Calculated properties

MACE-MPA-0 (machine-learned potential) gives an In₃Ag₂(100) slab (C2/m, no. 12) (slab thickness = 4.5 Å) a specific surface energy of 0.43 J/m2.
PET-OMat-S (machine-learned potential) predicts that a Ru₆Hf₂C(111) slab (Fm3̄m, no. 225) (slab thickness = 9.1 Å) has a specific surface energy of 2.22 J/m2.
DFT-LDA predicts that the (110) surface of TiNbMoZn (P4mm) (9.2 Å film) (remark: doubtful: it includes the strain energy of another functional's geometry) has a specific surface energy of 2.58 J/m2.
DFT (r2SCAN) predicts that a RhV₄(010) slab (C2/m, no. 12) (slab thickness = 4.1 Å) has a specific surface energy of 2.72 J/m2.